DFT results

| Crystal | System | Functional | Chlorine–silicon bond length to the surface before the kick [Å] | net atomic charge from Bader analysis of the Cl atom about to be kicked [e] |
|---|---|---|---|---|
| (100) silicon substrate, originally bare with buckled dimers in a p(2×2) pattern, that has taken up 1.7 × 10¹⁴ HCl/cm² | recoil ejection of Cl from the surface, PKA: outermost Cl with 1 Cl–Si bond to the surface, direction: outward normal, cell: 1.18 nm², temperature: 0 K | r2SCAN | 2.07 | -0.75 |